KLa₄BiSe₈ [I4̄]
functional: r2SCAN
ΔH_f: -1.89 eV atom⁻¹

Ca₂MgMo₃O₈ [C2/m]
functional: r2SCAN+U
remark: the magnetic order is undecided
magnetization M: 0.00 Bohr magnetons per atom